{"compound": "clean GaAs(110)", "system": "reaction PH3(g) → PH2* + H* (dissociative adsorption; PH2 goes to the Ga atom and H to the Bi atom) at two bonded surface atoms (bare Ga and bare Bi), 1.35 nm² cell", "method": "r2SCAN+rVV10", "Bader net atomic charge on the reacting Bi atom, transition state [e]": -0.08, "Bader net atomic charge on the reacting Ga atom, transition state [e]": 0.69, "Bader net atomic charge on the reacting P atom, transition state [e]": 0.82, "Bader net atomic charge on the reacting H atom, transition state [e]": -0.19}